Simulation summary

DFT (PBEsol) run on NbMn (space group Cmmm), on the lattice of WMn finished: net magnetic moment μ = 0.23 μB/atom